AM05 gives AlYAg2 (Fm-3m) a N(E) within ~0.2 eV of E_F of 0.365 states/eV per atom and an average electron speed at the Fermi level of 6.850 10⁵ m/s.